* Ca2 Ni1 O6 Rh1 (No. 12): r²SCAN+U elastic tensor component C46 -10.0 GPa
* C₁₀H₁₂CuN₈S₂ (No. 14): r²SCAN+rVV10 elastic tensor component C44 6.4 GPa, elastic tensor component C55 5.2 GPa, elastic tensor component C66 13.4 GPa, elastic tensor component C15 -2.4 GPa, elastic tensor component C25 -0.2 GPa, elastic tensor component C35 -1.3 GPa
* F6 Ni1 Zr1 (No. 148): r²SCAN+U elastic tensor component C15 0.3 GPa
* ZrVRu (Imma): r²SCAN elastic tensor component C11 244 GPa, elastic tensor component C12 129 GPa, elastic tensor component C13 182 GPa, elastic tensor component C22 346 GPa, elastic tensor component C23 140 GPa, elastic tensor component C33 276 GPa